DFT results

compound  symmetry  system  functional  remark  result
SnGe2N4  I-42d  -  HISS  -  computed widest gap near the Fermi level 3.657 eV; computed gap between filled and empty levels 3.657 eV
Li2Co3NbO8  P63mc  Ni substituting for Co, 1 in 6  HSE  -  computed widest gap near the Fermi level 1.551 eV; computed gap between filled and empty levels 1.551 eV; net spin moment of the cell 1 μB; largest spin moment on one atom 0.912 μB
PtS2  -  Fe_Pt in a sheet, 8.33% Fe doping  TASK  doubtful  work function 5.69 eV
SnPtO4  C2/m  sheet, 2 layers  rVV10  -  cleavage energy 0.55 J/m2
In2Ga8P5Sb5  Cm  V_Sb^0 (site 1 of 5), 40-atom supercell, referenced to the pure elements  HSE  doubtful  defect formation energy 2.59 eV
ScInSe2(11-20) surface  R3m  thickness t = 9.6 Å  GGA-PBEsol  -  electron affinity 4.04 eV
Ni4Zn3Ge  I4/mmm  -  MACE-MPA-0 (machine-learned potential)  without LO-TO splitting  top optical phonon 227 cm-1
Ca3Pd2  P4/mbm  (100) surface, 15.4 Å film  r²SCAN  -  work function 3.00 eV
ordered HfS1.5Se0.5  Pm  sheet, number of layers: 2  DFT-LDA  -  electron affinity 5.39 eV
NbPd9Al2  P4/mmm  neutral Nb vacancy, 48-atom cell  HSE  doubtful: the cells may differ in a second way, such as a distortion that only some of them made, so their differences needn't come from the stated change  density of states within about 0.4 eV of the Fermi level 0.340 states/eV per atom
Nb13W3  Amm2  V_Nb^0 (site 3 of 7), 32-atom cell, Nb-rich growth conditions  optPBE-vdW  doubtful: it includes the strain energy of another functional's geometry  defect formation energy 3.04 eV
Ru5Rh(100) surface  C2/m  thickness t = 14.1 Å  HSE  doubtful: it includes the strain energy of another functional's geometry  surface energy 3.28 J/m2
Rb2VF2Cl4  C2/m  O_Cl (site 1 of 2), sublattice concentration 1/16  r²SCAN+D3(BJ)-ATM  -  computed widest gap near the Fermi level 1.044 eV; computed gap between filled and empty levels 1.044 eV
Fe4Pt  I4/m  Zn_Pt, sublattice concentration 1/5  r²SCAN+rVV10  doubtful: it includes the strain energy of another functional's geometry  substitution energy 0.74 eV
Ga8Te3Se4S  P1  -  r²SCAN+D3(BJ)  -  computed widest gap near the Fermi level 1.039 eV; computed gap between filled and empty levels 1.039 eV
MnAu6Ag2  C2/m  -  MS-B86bl  doubtful: it includes the strain energy of another functional's geometry  energy of formation -0.14 eV/atom
Mg2Cd3Zn3O8  Pm  V_O^0 (site 2 of 8), 32-atom supercell, referenced to the pure elements  DFT-LDA  doubtful: it includes the strain energy of another functional's geometry  defect formation energy 3.94 eV
GaAl3P2As2  P-4m2  In_Al (next to 4 As), sublattice concentration 1/12  AM05  -  substitution energy 0.56 eV
VMo3Ga2C2  P3m1  (11-20) surface, 4.5 Å film  GGA-PBEsol  doubtful: the average over energy may be far from the value at the Fermi level itself, and can even change the other way  density of states within about 0.2 eV of the Fermi level 0.785 states/eV per atom
Cu2HgSiS4  I-42m  -  MGGAC  -  hole mass (harmonic mean over directions) 0.665 m_e
Mg8Sn2Se5STe4  Pm  -  r²SCAN  -  energy of formation -1.04 eV/atom
CaYPd4Al2(11-20) surface  P-6m2  thickness t = 6.5 Å  GGA-PBEsol  -  surface energy 1.36 J/m2
In3Al3N4P2  P1  V_N^0 (next to 1 Al), 24-atom supercell, referenced to the pure elements  DFT-LDA  doubtful: it includes the strain energy of another functional's geometry  defect formation energy 2.74 eV
YAgZrS4  Imma  As substituting for S (next to 1 Ag, 2 Y and 1 Zr), 1 in 16  r²SCAN  -  substitution energy 3.02 eV
Zn2Si2PSb3  C2  -  PET-MAD-S 1.6+D3(BJ) (machine-learned potential)  -  energy of formation -0.07 eV/atom
Nb3Ge2  P4/mbm  -  GGA-PBEsol  without LO-TO splitting  top optical phonon 295 cm-1
Ba2MgAu6Al(11-20) surface  R-3m  thickness t = 10.3 Å  DFT-LDA  doubtful: it includes the strain energy of another functional's geometry  surface energy 0.91 J/m2
HfVMnSi2  C2/m  -  HSE  doubtful  energy of formation -0.37 eV/atom
TaNbGe  Pnma  Si_Ge, sublattice concentration 1/8  r²SCAN  -  density of states within about 0.4 eV of the Fermi level 0.360 states/eV per atom
CoPtSn8  C222  -  MACE-MPA-0 (machine-learned potential)  -  volume 23.5 Å³/atom
Cs2ThCl6  P-3m1  V_Cs^0, 27 atoms per supercell  r²SCAN+rVV10  -  net spin moment of the cell 1 μB; largest spin moment on one atom 0.067 μB
La2Ni2O5  C2/c  -  GGA-PBEsol  -  computed band gap 0.00 eV